DFT results

* dissociation of SiF₃O into SiOF₂ and F in the gas phase: B2GP-PLYP-D3(BJ)//ωB97X-D3(BJ) (remark: not checked against measurements) energy required to break the bond at T = 0 K 4.13 eV